First-principles data

Ca1 Rb2 S2 Se2 Zn2 (Cm) was studied in DFT (LDA), where its energy of mixing from Rb2CaZn2Se4 and Rb2CaZn2S4 in the C2/m structure equals 6.027 meV/atom.